Simulation summary

compound  symmetry  theory  shear modulus μ [GPa]  Young's modulus [GPa]  Poisson's ratio (μ)  density [g/cm³]  bulk modulus (K) [GPa]  universal anisotropy factor A_U
LaNiZn2Ga  Imm2  r2SCAN meta-GGA  17.1  48.1  0.41  7.18  86.3  14
Sc₃GaS₂  Immm, orthorhombic  r2SCAN meta-GGA  59.4  146  0.23  3.97  91.1  0.71
Nb2Ge  Pnma  r2SCAN meta-GGA  100  255  0.27  8.36  188  0.42
Ta₂NiIr  I4/mmm, tetragonal  r2SCAN meta-GGA  88.2  237  0.35  17  257  2.1
La₂NiIrO₆  P2₁/c, monoclinic  r2SCAN+U  55.3  150  0.35  8.34  170  0.95
La₃O₂F₅  Pnma, orthorhombic  r2SCAN meta-GGA  34.6  87.3  0.26  5.85  59.4  0.39
Rh3Sn  I4/mmm  r2SCAN meta-GGA  86.1  229  0.33  11.7  222  0.31
Lu5Sn3O  I4/mcm  r2SCAN meta-GGA  50.6  124  0.23  9.67  75.1  0.24
NbMnAs  Pnma  r2SCAN meta-GGA  81.9  209  0.28  8.20  155  0.50
LaRhCuGe2  I-4m2  r2SCAN meta-GGA  41.5  111  0.34  8.07  113  0.29
Ag₂InGeSe₄  Pmn2₁, orthorhombic  r2SCAN+rVV10  12.5  34.5  0.38  5.62  44.6  0.71
Y₃Fe₄B₄C₃  I4/mmm, tetragonal  r2SCAN meta-GGA  88.5  214  0.21  5.62  123  0.84